DFT results

When monoclinic cobalt hydroxide phosphate (Cc, #9) is calculated with r2SCAN+U, the mass density is 4.03 g cm⁻³ and the formation energy with respect to competing phases is 58 meV/atom.